Simulation summary

r²SCAN run on BiCuBaS₃ (space group P2₁/m) (remark: doubtful) finished: directionally averaged hole effective mass (harmonic mean) = 1.629 m_e